PBEsol ΔSCF on r²SCAN+rVV10 geometries gives a surface Ni atom (bonded to H and 5 Si, and to Si of the adsorbate; 0.2 Å above the adsorbate-free surface's top heavy atom) beside reacted SiH4 (split into SiH3 (on Ni and Si) and H (on Si)) on bare NiSi(010), in the setting Pnma, whose b is the shortest axis (coverage 0.89 per nm²) (remark: its lab check passed, but had no case like this; the thin slab distorts; the surface is metastable, as it has a lower form; other products may be lower) a core-level Ni 2p3/2 binding-energy shift (relative to the substrate's own line) of -0.50 eV.